formula	space group	system	method	ballistic conductance per unit area across the (111) plane [×10¹⁵ S/m²]
La2CuGe6	Amm2	r2SCAN structure, axes b < a < c	LAK	0.309